- β-Si3N4(0001) with a mixed termination of 6.0 NH2 nm⁻² and 6.0 NH nm⁻², etch step (*N)2SnF2 + HF(g) + H2O(g) → (*N)SnF3···*NH + H2O(g) (HF adding across the Sn-N back bond, with H2O as the proton's relay; once the site has reacted with 1 HF; Sn in place of the reacting Si atom; the site also has a dative bond to *NH2), cell area 1.50 nm²: r²SCAN+rVV10 length of the newly formed Sn–F bond in the product 2.04 Å, length of the newly formed N–H bond in the product 1.03 Å
- methylated amorphous SiO2 with 2.8 Si-CH3/nm² and 1.4 OH/nm² (model of SiOCH), H2 adsorbed on a full inhibitor layer of CF3COOH (bound by CF3COOH + OH* → C2O2F3* + H2O; 0.7 per nm²), surface cell area 1.45 nm²: r²SCAN+rVV10 (remark: this method missed its lab check on layers' densities and losses; one patch of a glass that a learned potential made; the slab may have a lower form) ΔE_ads for the molecularly adsorbed state (negative = stable) -0.08 eV
- a single Ru adatom on Ru(10-10): transition-state theory on PBEsol (remark: the same calculation in r2SCAN+rVV10 missed its lab check on barriers; functionals disagree on its spin) jump rate per path in the next-easiest direction after the easiest at 25 °C 1.8e-10 s⁻¹, jump rate per path in the next-easiest direction after the easiest at 100 °C 4.7e-06 s⁻¹, jump rate per path in the next-easiest direction after the easiest at 250 °C 0.52 s⁻¹, jump rate per path in the next-easiest direction after the easiest at 400 °C 320 s⁻¹
- a Ga dangling bond (backed by two As and one O) near the interface of Al2O3 on cation-terminated In0.5Ga0.5As(001), 0.4 Å into the In0.5Ga0.5As from interface 1, the upper cation-terminated (001) face of In0.5Ga0.5As against Al2O3: r2SCAN (remark: one site in one model; the same calculation in HSE06 failed its lab check on Si and SiC) effective correlation energy U_eff at charge state 0 0.17 eV
- initially bare Ge(100), with buckled dimers (p(2×2)), after adsorbing 12.5 Br per nm², 1.28 nm² cell: HSE06//r²SCAN+rVV10 (remark: a rebuilt layer, which a real surface needn't reach; r2SCAN+rVV10 missed its lab check on level shifts) vacuum level shift relative to the unmodified surface, referenced to the electrostatic potential deep in the slab 1.40 eV
- reaction Ti(N(CH3)2)3Cp(g) + 2 SiH2Cl2(g) → TiSi2(s) + CpH(g) + 3 CH3NCH2(g) + H2(g) + 4 HCl(g): ωB97M-V with measured sublimation enthalpies and rev-vdW-DF2's formation energy of the solid (remark: this method missed its lab check) reaction enthalpy ΔH at T = 298 K 6.02 eV
- gaseous C2F5I, name: pentafluoroiodoethane: binary-encounter-Bethe (BEB) theory on Hartree-Fock orbitals with an ωB97M-V threshold (remark: not checked against measurements) k_ion (Maxwellian electrons, kBT = 2 eV) 2.6e-16 m³/s, k_ion (Maxwellian electrons, kBT = 3 eV) 2e-15 m³/s, k_ion (Maxwellian electrons, kBT = 5 eV) 1.3e-14 m³/s, k_ion (Maxwellian electrons, kBT = 10 eV) 6.7e-14 m³/s
- electron-impact dissociative attachment of SiHF2 gas forming SiF2 and H⁻: r²SCAN-D4//ωB97X-D3(BJ) (remark: not checked against measurements) Eth (thermochemical, 0 K) 1.32 eV
- clean TiN (100) facet, MoCl5 adsorbed on a full inhibitor layer of methanethiol (bound by MeSH → CH3S* + ½ H2; 6.2 per nm²), surface cell area 1.78 nm²: transition-state theory on optB88-vdW//r²SCAN+rVV10 (remark: not checked against measurements; it binds more strongly between the inhibitors; its electronic state is in doubt; the adsorbed precursor is ionized, so this holds only at about one per cell; with estimated vibrations) Arrhenius desorption activation energy of the intact molecule at 400 °C 1.25 eV, log10 of the rate constant for non-dissociative desorption in s⁻¹ at 250 °C 4.8, log10 of the rate constant for non-dissociative desorption in s⁻¹ at 400 °C 7.5, log10 of the rate constant for non-dissociative desorption in s⁻¹ at 550 °C 9.2
- bare Mo(110) surface, ordered monolayer of the phosphonic acid C8H19O3P (R-PO(OH)2 → RPO3H* + ½ H2, R = octyl), surface density 4.09 molecules per nm², 2 in each cell: BEEF-vdW on rev-vdW-DF2 geometries (remark: this kind of calculation missed its lab check; such changes were mostly too negative) coating-induced work function change -2.27 eV
- orthorhombic (Pca2_1) Hf0.5Zr0.5O2(001) ferroelectric capacitor with Mo(110) electrodes at zero bias, 8 cation planes thick, ordered alloy, bcc Mo strained to fit the film, abrupt single-domain model, polarization counted from cubic fluorite, polarized from bottom to top, with one O vacancy between cation planes 7 and 8 from the bottom, on a site that is fourfold in the bulk, one per 79 Å², neutral cell, planes counted from the interface that the polarization points away from: r²SCAN+rVV10 (remark: not checked against measurements) average cation charge from Bader analysis in cation layer 7 2.57 e, average cation charge from Bader analysis in cation layer 8 2.16 e
- one N atom replacing one O atom in a-InGaZnO4, O site with Ga–O = 1.83 Å and Zn–O = 1.93, 1.96 Å before defect formation: HSE06 (relaxed in HSE06) (remark: a learned potential made the glass; not checked against measurements, and a related check on crystals missed; one site in one model; includes a lasting rearrangement of the glass) (+/0) thermodynamic transition level below the conduction band edge 1.47 eV, (+/-) thermodynamic transition level above the valence band edge 1.56 eV, (+/0) thermodynamic transition level above the valence band edge 1.17 eV
- bond scission in MoO2Cl* yielding MoO2* + Cl* on hexagonal MoSi2(10-11) terminated by Si atoms: RPBE//rev-vdW-DF2 (remark: this method puts whole depositions too far uphill) surface reaction energy ΔE, each adsorbate in its own cell 0.14 eV
- diamond cubic Si in Fd-3m, no. 227, interstitial yttrium (Y_i), charge 0, spin 3/2, about Td symmetry, nucleus: Y with 10 Si at 2.56 to 2.84 Å, part of the defect and with the most spin: HSE06 (remark: hardly checked against measurements for such a metal; the ground state is unsure; probably depends on the cell's size; the orbital term is left out, and may be large; the isotropic part lacks core polarization) isotropic part of the ⁸⁹Y hyperfine tensor 0.62 MHz, axial component b of the ⁸⁹Y hyperfine tensor (where A∥ = a + 2b) 0.00 MHz
- bare Co(0001), C atom (bonded to 2 O and C) of intact adsorbed acetic acid, coverage 1.19 per nm²: r²SCAN ΔSCF on r²SCAN+rVV10 geometries C 1s binding energy (referenced to the Fermi level, calibrated to one measured line) 287.45 eV
- antipolar Pbca HfO2 co-doped with 12.5% Y and 6.25% Ce on the cation sublattice and charge-compensated by 3.12% vacancies on the O sublattice, fully relaxed, single Hf26Y4Ce2O62 SQS: r²SCAN+rVV10 (remark: not checked against measurements) calculated bandgap (counting any defect levels) 2.1 eV
- the reaction Ta(NH2)F3* + H* → Ta(NH2)F2* + HF* on N-terminated ε-TaN(10-11): RPBE//rev-vdW-DF2 (remark: freeing the products takes more than this barrier; a reactant or product has no intact minimum) ETS − EIS, with the reactants adsorbed separately as the initial state 2.43 eV
- zinc-blende Si0.5Ge0.5, gallium–hydrogen complex (Ga_Si–H_i), an ordered alloy, charge 0, atom: Ge with 3 Si at 2.38 to 2.39 Å and 1 Ga at 2.39 Å, 2.4 Å from the defect: r²SCAN ΔSCF (remark: such values missed their lab check; one k-point can split like atoms by about 0.3 eV) Ge 2p core-level shift relative to the perfect crystal -0.26 eV, Ge 2p BE shift due to initial-state effects, relative to the perfect lattice -0.23 eV, final-state contribution to the Ge 2p core-level shift relative to the perfect crystal -0.03 eV
- the product complex of the gas-phase oxygen transfer Rh(acac) + N2O → RhO(acac) + N2, triplet; acac: acetylacetonate: PW6B95-D3(BJ)//ωB97X-D3(BJ) (remark: not checked against measurements; a ground state's spin is unsure) ΔH_298 with respect to the isolated reactants -266.7 kJ/mol
- stack of MoSe2, WSe2 and WSe2 (bottom to top) in AbA BcB AbA stacking, stacking listed bottom to top, anions in uppercase, layers strained to a common in-plane lattice constant: HSE06 on r²SCAN+rVV10 geometries (remark: not checked against measurements) Γ-point valence band edge referenced to the upper vacuum level -5.294 eV, fraction of the VBM state localized on layer 1 from the bottom 13 %, fraction of the VBM state localized on layer 2 from the bottom 63 %, fraction of the VBM state localized on layer 3 from the bottom 24 %, CBM at K vs. vacuum (top surface) -3.780 eV, fraction of the CBM state localized on layer 1 from the bottom 100 %
- Si-substituted perovskite CaTiO3 (1 Si on Ti sites per 8 formula units), space group P-1, zero stress, pseudocubic axes with a ≤ b ≤ c: r²SCAN+rVV10 (remark: not checked against measurements) lattice constant a 3.777 Å, b lattice parameter 3.782 Å, cell length c 3.785 Å, volume per formula unit 54.05 Å3, average cation–anion–cation bond angle between linked octahedra 156.2 deg, maximum angular distortion of the unit cell from 90° 0.6 deg
- pristine bixbyite In2O3(111) surface, ligand transfer O* + NbF5 → O-NbF4* + F*, which hands F to a top In atom (originally bonded to 5 O), 1.78 nm² supercell: HSE06-D3(BJ)//r²SCAN+rVV10 (remark: not checked against measurements; a higher saddle may lie on the way) E(TS) − E(adsorbed state) 1.03 eV, ETS − E_separated reactants -1.50 eV, reverse activation barrier, Ea,rev 0.63 eV
- the gas-phase dissociative electron attachment e⁻ + VCl3(OEt) → VCl2(OEt) + Cl⁻: r²SCAN-D4//ωB97X-D3(BJ) (remark: not checked against measurements) Eth (thermochemical, 0 K) 0.00 eV
- amorphous oxide of In and Zn in the atomic ratio 1:2, In atom (neighbours O at 2.07, 2.09, 2.18, 2.21 and 2.28 Å; nearest metal Zn at 3.08 Å; 5.03 Å from the defect) at an O vacancy (charge +1; the missing O was bonded to 3 In and 2 Zn; nearest metals Zn at 1.8 Å, In at 2.2 Å, In at 2.4 Å, Zn at 2.5 Å and In at 2.7 Å): r2SCAN (remark: not checked against measurements; a learned potential made the glass; it may ionize in a larger cell; this method's Ga and In couplings were 30 to 70% too small in two measured radicals; the isotropic part lacks core polarization; this form is never the stable one in HSE06) A_iso(¹¹⁵In) 44.9 MHz, principal hyperfine parameter Aii of ¹¹⁵In (smallest in magnitude) 44.4 MHz, ¹¹⁵In HFCC (intermediate-magnitude principal component) 44.6 MHz, principal value of A(¹¹⁵In) with the largest magnitude 45.8 MHz